| Compound | Space group | System | Theory | Remark | E − E(P-3m1 order, 17% unlike pairs) [meV per atom] |
|---|---|---|---|---|---|
| ordered GaTe0.25Se0.75 | P-3m1 | ordering with P-3m1 symmetry, 0% of pairs unlike | r2SCAN+D3(BJ) | - | -0.195 |
| Sn3S4Se2 | P-3m1 | ordering with P-3m1 symmetry, 33% of pairs unlike | DFT (LDA) | doubtful: it includes the strain energy of another functional's geometry | 2.122 |